Calculated properties

1. pair of neutral C and Cs atoms in vacuum, lowest electronic state found, relative to the separate atoms: scalar-relativistic MP2 (remark: not checked against measurements) interatomic potential energy U(r) at r = 1.6 Å 4.261 eV, interatomic potential energy U(r) at r = 1.8 Å 1.368 eV, interatomic potential energy U(r) at r = 2 Å -0.051 eV, interatomic potential energy U(r) at r = 2.2 Å -1.284 eV
2. an isolated pair of neutral Hf and Pb atoms, lowest electronic state found, relative to the separate atoms: scalar-relativistic ωB97M-V (remark: not checked against measurements) interatomic potential energy U(r) at r = 1 Å 337.3 eV, interatomic potential energy U(r) at r = 1.1 Å 216.8 eV
3. pair of neutral Cs and Ir atoms in vacuum, lowest electronic state found, relative to the separate atoms: scalar-relativistic r2SCAN (remark: not checked against measurements; lacks spin-orbit coupling, which matters here) interatomic potential energy U(r) at r = 2 Å 0.644 eV, interatomic potential energy U(r) at r = 2.2 Å -1.145 eV, interatomic potential energy U(r) at r = 2.4 Å -1.912 eV
4. pair of neutral K and Ti atoms in vacuum, lowest electronic state found, relative to the separate atoms: scalar-relativistic PBE0 (remark: not checked against measurements) interatomic potential energy U(r) at r = 0.2 Å 8074.7 eV, interatomic potential energy U(r) at r = 0.25 Å 5153.0 eV, interatomic potential energy U(r) at r = 0.3 Å 3389.8 eV, interatomic potential energy U(r) at r = 0.35 Å 2321.2 eV, interatomic potential energy U(r) at r = 0.4 Å 1639.4 eV, interatomic potential energy U(r) at r = 0.45 Å 1188.3 eV
5. pair of neutral Ni and Cu atoms in vacuum, lowest electronic state found, relative to the separate atoms: scalar-relativistic r2SCAN (remark: not checked against measurements) interatomic potential energy U(r) at r = 1.2 Å 29.15 eV, interatomic potential energy U(r) at r = 1.3 Å 17.09 eV, interatomic potential energy U(r) at r = 1.4 Å 9.611 eV, interatomic potential energy U(r) at r = 1.5 Å 4.977 eV, interatomic potential energy U(r) at r = 1.6 Å 2.096 eV, interatomic potential energy U(r) at r = 1.8 Å -0.769 eV
6. pair of neutral Cr and Sn atoms in vacuum, lowest electronic state found, relative to the separate atoms: scalar-relativistic ωB97M-V (remark: not checked against measurements) interatomic potential energy U(r) at r = 0.7 Å 605.2 eV, interatomic potential energy U(r) at r = 0.8 Å 370.6 eV, interatomic potential energy U(r) at r = 0.9 Å 240.0 eV, interatomic potential energy U(r) at r = 1 Å 160.0 eV, interatomic potential energy U(r) at r = 1.1 Å 106.7 eV, interatomic potential energy U(r) at r = 1.2 Å 71.12 eV
7. pair of neutral Mg and I atoms in vacuum, lowest electronic state found, relative to the separate atoms: scalar-relativistic PBE0 (remark: not checked against measurements) interatomic potential energy U(r) at r = 1.1 Å 74.94 eV, interatomic potential energy U(r) at r = 1.2 Å 51.68 eV, interatomic potential energy U(r) at r = 1.3 Å 36.21 eV, interatomic potential energy U(r) at r = 1.4 Å 25.36 eV, interatomic potential energy U(r) at r = 1.5 Å 17.46 eV, interatomic potential energy U(r) at r = 1.6 Å 11.62 eV
8. an isolated pair of neutral Mo and Ag atoms, lowest electronic state found, relative to the separate atoms: scalar-relativistic Hartree-Fock (remark: not checked against measurements) interatomic potential energy U(r) at r = 0.3 Å 11556.1 eV, interatomic potential energy U(r) at r = 0.35 Å 7958.2 eV, interatomic potential energy U(r) at r = 0.4 Å 5482.3 eV, interatomic potential energy U(r) at r = 0.45 Å 3888.0 eV, interatomic potential energy U(r) at r = 0.5 Å 2853.3 eV, interatomic potential energy U(r) at r = 0.6 Å 1639.1 eV
9. pair of neutral Mg atoms in vacuum, lowest electronic state found, relative to the separate atoms: scalar-relativistic CCSD(T) (remark: not checked against measurements) interatomic potential energy U(r) at r = 0.8 Å 98.44 eV, interatomic potential energy U(r) at r = 0.9 Å 61.87 eV, interatomic potential energy U(r) at r = 1 Å 40.89 eV, interatomic potential energy U(r) at r = 1.1 Å 28.50 eV, interatomic potential energy U(r) at r = 1.2 Å 20.90 eV, interatomic potential energy U(r) at r = 1.3 Å 15.99 eV
10. an isolated pair of neutral Tc and Ba atoms, lowest electronic state found, relative to the separate atoms: scalar-relativistic PBE0 (remark: not checked against measurements) interatomic potential energy U(r) at r = 1.4 Å 43.45 eV, interatomic potential energy U(r) at r = 1.5 Å 26.52 eV, interatomic potential energy U(r) at r = 1.6 Å 15.59 eV, interatomic potential energy U(r) at r = 1.8 Å 4.207 eV, interatomic potential energy U(r) at r = 2 Å 0.144 eV, interatomic potential energy U(r) at r = 2.2 Å -1.312 eV
11. pair of neutral Ca and Cr atoms in vacuum, lowest electronic state found, relative to the separate atoms: scalar-relativistic r2SCAN (remark: not checked against measurements) interatomic potential energy U(r) at r = 1.8 Å 2.732 eV, interatomic potential energy U(r) at r = 2 Å 1.523 eV, interatomic potential energy U(r) at r = 2.2 Å 0.824 eV, interatomic potential energy U(r) at r = 2.4 Å 0.118 eV, interatomic potential energy U(r) at r = 2.6 Å -0.312 eV
12. pair of neutral Se and Mo atoms in vacuum, lowest electronic state found, relative to the separate atoms: scalar-relativistic Hartree-Fock (remark: not checked against measurements) interatomic potential energy U(r) at r = 0.7 Å 676.7 eV, interatomic potential energy U(r) at r = 0.8 Å 419.6 eV, interatomic potential energy U(r) at r = 0.9 Å 270.4 eV, interatomic potential energy U(r) at r = 1 Å 176.9 eV, interatomic potential energy U(r) at r = 1.1 Å 117.1 eV, interatomic potential energy U(r) at r = 1.2 Å 77.51 eV
13. pair of neutral Ni and Lu atoms in vacuum, lowest electronic state found, relative to the separate atoms: scalar-relativistic r2SCAN (remark: not checked against measurements) interatomic potential energy U(r) at r = 0.3 Å 10822.0 eV, interatomic potential energy U(r) at r = 0.35 Å 7144.8 eV, interatomic potential energy U(r) at r = 0.4 Å 4802.5 eV, interatomic potential energy U(r) at r = 0.45 Å 3327.3 eV, interatomic potential energy U(r) at r = 0.5 Å 2371.7 eV, interatomic potential energy U(r) at r = 0.6 Å 1267.6 eV
14. pair of neutral He and Zr atoms in vacuum, lowest electronic state found, relative to the separate atoms: scalar-relativistic ωB97M-V (remark: not checked against measurements) interatomic potential energy U(r) at r = 2.2 Å 0.341 eV, interatomic potential energy U(r) at r = 2.4 Å 0.282 eV
15. pair of neutral He and Cd atoms in vacuum, lowest electronic state found, relative to the separate atoms: scalar-relativistic ωB97M-V (remark: not checked against measurements) interatomic potential energy U(r) at r = 2.2 Å 0.499 eV, interatomic potential energy U(r) at r = 2.4 Å 0.289 eV, interatomic potential energy U(r) at r = 2.6 Å 0.165 eV, interatomic potential energy U(r) at r = 2.8 Å 0.091 eV, interatomic potential energy U(r) at r = 3 Å 0.049 eV, interatomic potential energy U(r) at r = 3.25 Å 0.020 eV
16. pair of neutral Sr and Ag atoms in vacuum, lowest electronic state found, relative to the separate atoms: scalar-relativistic ωB97M-V (remark: not checked against measurements) interatomic potential energy U(r) at r = 0.7 Å 893.1 eV, interatomic potential energy U(r) at r = 0.8 Å 541.5 eV, interatomic potential energy U(r) at r = 0.9 Å 327.5 eV, interatomic potential energy U(r) at r = 1 Å 202.3 eV, interatomic potential energy U(r) at r = 1.1 Å 128.4 eV, interatomic potential energy U(r) at r = 1.2 Å 83.29 eV